Calculations on trigonal Se8Te2Zr5 [P3m1, no. 156] (-1% (0001) biaxial strain) with optB88-vdW yield a mean density of states in a window of roughly ±0.4 eV centred on EF of 0.234 states/eV per atom.